First-principles data

With DFT-r2SCAN, we obtain for Ga2CuY3 in No. 62 a ⟨V_Bader⟩(Y) of 18.6 Å³, a ⟨V_Bader⟩(Cu) of 20.7 Å³ and a ⟨V_Bader⟩(Ga) of 31.8 Å³.
Calculations on GaZn2Sr2 in No. 12 with DFT-r2SCAN yield a ⟨V_Bader⟩(Sr) of 22.0 Å³, a ⟨V_Bader⟩(Zn) of 30.0 Å³ and a ⟨V_Bader⟩(Ga) of 28.8 Å³.
With DFT-r2SCAN, we obtain for Sn12Pd4Ca in No. 204 a ⟨V_Bader⟩(Ca) of 16.7 Å³, a ⟨V_Bader⟩(Pd) of 21.9 Å³ and a ⟨V_Bader⟩(Sn) of 26.5 Å³.
With DFT-r2SCAN, we obtain for Ba3Sr6Ir in Cmcm a ⟨V_Bader⟩(Ba) of 51.8 Å³, a ⟨V_Bader⟩(Sr) of 52.8 Å³ and a ⟨V_Bader⟩(Ir) of 61.4 Å³.
Calculations on Al3CuPd2Zr3 in No. 189 with DFT-r2SCAN yield a ⟨V_Bader⟩(Zr) of 14.6 Å³, a ⟨V_Bader⟩(Pd) of 25.6 Å³, a ⟨V_Bader⟩(Cu) of 23.7 Å³ and a ⟨V_Bader⟩(Al) of 12.4 Å³.
Calculations on Ni3GeP in No. 8 with DFT-r2SCAN yield a ⟨V_Bader⟩(Ni) of 10.8 Å³, a ⟨V_Bader⟩(Ge) of 14.2 Å³ and a ⟨V_Bader⟩(P) of 13.7 Å³.
With r²SCAN+rVV10, we obtain for H3OBF4 in No. 2 a ⟨V_Bader⟩(H) of 1.2 Å³, a ⟨V_Bader⟩(B) of 1.0 Å³, a ⟨V_Bader⟩(O) of 16.1 Å³ and a ⟨V_Bader⟩(F) of 14.1 Å³.
With DFT-r2SCAN, we obtain for MgCuAu2 in Fm-3m a ⟨V_Bader⟩(Mg) of 5.3 Å³, a ⟨V_Bader⟩(Cu) of 12.2 Å³ and a ⟨V_Bader⟩(Au) of 22.9 Å³.
With DFT-r2SCAN, we obtain for NbTa2B6 in No. 191 a ⟨V_Bader⟩(Ta) of 11.4 Å³, a ⟨V_Bader⟩(Nb) of 11.3 Å³ and a ⟨V_Bader⟩(B) of 8.0 Å³.
Calculations on K2Li2P2O7 in C2/c with DFT-r2SCAN yield a ⟨V_Bader⟩(K) of 19.0 Å³, a ⟨V_Bader⟩(Li) of 3.1 Å³, a ⟨V_Bader⟩(P) of 2.9 Å³ and a ⟨V_Bader⟩(O) of 17.2 Å³.
With r²SCAN+U, we obtain for V2O3F in Amm2 a ⟨V_Bader⟩(V) of 7.4 Å³, a ⟨V_Bader⟩(O) of 12.1 Å³ and a ⟨V_Bader⟩(F) of 11.6 Å³.
With r²SCAN+U, we obtain for SnNiLa2O6 in No. 148 a ⟨V_Bader⟩(La) of 18.0 Å³, a ⟨V_Bader⟩(Ni) of 8.5 Å³, a ⟨V_Bader⟩(Sn) of 9.3 Å³ and a ⟨V_Bader⟩(O) of 12.4 Å³.
Calculations on MgCa3S4 in No. 123 with DFT-r2SCAN yield a ⟨V_Bader⟩(Ca) of 12.9 Å³, a ⟨V_Bader⟩(Mg) of 6.5 Å³ and a ⟨V_Bader⟩(S) of 32.4 Å³.
With r²SCAN+rVV10, we obtain for C12H7CuF5N in No. 2 a ⟨V_Bader⟩(N) of 12.3 Å³, a ⟨V_Bader⟩(H) of 6.6 Å³, a ⟨V_Bader⟩(Cu) of 22.9 Å³, a ⟨V_Bader⟩(C) of 9.1 Å³ and a ⟨V_Bader⟩(F) of 15.4 Å³.
With DFT-r2SCAN, we obtain for Au2Mn in No. 139 a ⟨V_Bader⟩(Mn) of 10.9 Å³ and a ⟨V_Bader⟩(Au) of 19.7 Å³.
Calculations on InK9Se7 in No. 14 with r²SCAN+rVV10 yield a ⟨V_Bader⟩(K) of 23.0 Å³, a ⟨V_Bader⟩(In) of 20.0 Å³ and a ⟨V_Bader⟩(Se) of 46.0 Å³.
With DFT-r2SCAN, we obtain for NbCeGe3 in No. 194 a ⟨V_Bader⟩(Ce) of 20.9 Å³, a ⟨V_Bader⟩(Nb) of 15.9 Å³ and a ⟨V_Bader⟩(Ge) of 21.7 Å³.
With r²SCAN+U, we obtain for K3ZnMn2F9 in P-3m1 a ⟨V_Bader⟩(K) of 18.6 Å³, a ⟨V_Bader⟩(Zn) of 8.3 Å³, a ⟨V_Bader⟩(Mn) of 9.5 Å³ and a ⟨V_Bader⟩(F) of 14.5 Å³.
With r²SCAN+rVV10, we obtain for BeNaCl3 in No. 2 a ⟨V_Bader⟩(Na) of 10.0 Å³, a ⟨V_Bader⟩(Be) of 1.8 Å³ and a ⟨V_Bader⟩(Cl) of 34.1 Å³.
With DFT-r2SCAN, we obtain for Pd2SmGe2 in No. 139 a ⟨V_Bader⟩(Sm) of 18.9 Å³, a ⟨V_Bader⟩(Pd) of 19.0 Å³ and a ⟨V_Bader⟩(Ge) of 17.9 Å³.
With DFT-r2SCAN, we obtain for Pd7GeAs2 in No. 139 a ⟨V_Bader⟩(Pd) of 16.5 Å³, a ⟨V_Bader⟩(Ge) of 14.1 Å³ and a ⟨V_Bader⟩(As) of 15.1 Å³.
With DFT-r2SCAN, we obtain for In3KO2F6 in No. 164 a ⟨V_Bader⟩(K) of 20.2 Å³, a ⟨V_Bader⟩(In) of 12.1 Å³, a ⟨V_Bader⟩(O) of 17.3 Å³ and a ⟨V_Bader⟩(F) of 16.6 Å³.
Calculations on LuHSe in P-6m2 with DFT-r2SCAN yield a ⟨V_Bader⟩(Lu) of 13.3 Å³, a ⟨V_Bader⟩(H) of 7.1 Å³ and a ⟨V_Bader⟩(Se) of 26.1 Å³.
With DFT-r2SCAN, we obtain for CaHgSiO4·H2O in No. 9 a ⟨V_Bader⟩(Ca) of 11.9 Å³, a ⟨V_Bader⟩(Hg) of 22.3 Å³, a ⟨V_Bader⟩(H) of 1.5 Å³, a ⟨V_Bader⟩(Si) of 2.8 Å³ and a ⟨V_Bader⟩(O) of 15.6 Å³.